Simulation summary

Formula; Symmetry; System; Functional; Remark; E_form [eV]
LaRuIn; P31m, #157; neutral indium on the ruthenium site (next to 6 In and 3 La), 27-atom cell, μ_i = μ_i(pure element); r2SCAN+SOC; -; -0.37
MgHgZnSe3; P3m1, #156; neutral mercury on the selenium site (next to 1 Mg and 3 Zn), 24-atom cell, μ_i = μ_i(pure element); HSE06; doubtful: it includes the strain energy of another functional's geometry; 3.85
La2Pt3NiGa4; P-4m2, #115; neutral nickel on the platinum site (4-fold site), 30-atom cell, μ_i = μ_i(pure element); MACE-MPA-0 (machine-learned potential); -; 0.97
CaNi2In2; I4/mmm; neutral Ca-on-Ni antisite, 25-atom cell, from the pure elements; r2SCAN; doubtful: the cell, or its vacuum, may be too small for this result; 1.01
In5GaP3As3; Pmm2; neutral In vacancy (site 4 of 5), 24-atom cell, from the pure elements; MACE-MPA-0 (machine-learned potential); -; 2.76
La2IrIn8; P4/mmm, #123; neutral native indium interstitial, 33-atom cell, μ_i = μ_i(pure element); r2SCAN+SOC; doubtful: it includes the strain energy of another functional's geometry; 0.80
Ta3Mo5; Im-3m, #229; neutral tantalum vacancy defect, 32-atom supercell, Ta-rich conditions; HSE06; doubtful: it includes the strain energy of another functional's geometry; 5.58
Ga5AlN6; Pm, #6; neutral oxygen in an interstitial position, 24-atom cell, μ_i = μ_i(pure element); SOGGA; -; 1.39
MgMn2Cl6; C2/m, #12; neutral magnesium vacancy defect, 36-atom cell, μ_i = μ_i(pure element); BEEF-vdW; "not the ground state; doubtful: it includes the strain energy of another functional's geometry"; 5.08
Ni9ZnSi2; P4/mmm; neutral Zn vacancy, 48-atom cell, from the pure elements; optPBE-vdW; doubtful: it includes the strain energy of another functional's geometry; 1.87
CsRb2Au3As2; R-3m; neutral As vacancy, 32-atom cell, from the pure elements; MACE-MPA-0 (machine-learned potential); -; 1.67
CaMgCu; P4/nmm; neutral Ca vacancy, 48-atom cell, from the pure elements; PBEsol; -; 2.03